Computed values

Compound; Case; Method; Nearest Mo neighbour distance from the In solute [Å]; Bader charge of the In solute [e]; Atomic volume of the In solute (Voronoi) [Å³]
indium at the sigma-3 (110) CSL twist boundary of body-centred cubic Mo; most energetically favourable site, 1 impurity atom per 0.84 nm²; r²SCAN; 2.74; -0.10; 16.8